First-principles data

derived from r2SCAN and from AFQMC on cohesion (with the RPA's size correction) run on calcite-type AlBO3 (R-3c) finished: volumetric cohesive energy from auxiliary-field quantum Monte Carlo = 0.834 eV/Å³
derived from r2SCAN and from AFQMC on cohesion (with the RPA's size correction) run on tetragonal B2AsP (I-42d) finished: volumetric cohesive energy from auxiliary-field quantum Monte Carlo = 0.39 eV/Å³
derived from r2SCAN and from AFQMC on cohesion (with the RPA's size correction) run on rhombohedral GaAlO3 (R3c) finished: volumetric cohesive energy from auxiliary-field quantum Monte Carlo = 0.63 eV/Å³
derived from r2SCAN and from AFQMC on cohesion (with the RPA's size correction) run on monoclinic MgB2O4 (C2/c) finished: volumetric cohesive energy from auxiliary-field quantum Monte Carlo = 0.807 eV/Å³
derived from r2SCAN and from AFQMC on cohesion (with the RPA's size correction) run on orthorhombic CaMgO2 (Pmmn) finished: volumetric cohesive energy from auxiliary-field quantum Monte Carlo = 0.454 eV/Å³
derived from r2SCAN and from AFQMC on cohesion (with the RPA's size correction) run on monoclinic Y2(CN2)3 (C2/m) finished: volumetric cohesive energy from auxiliary-field quantum Monte Carlo = 0.499 eV/Å³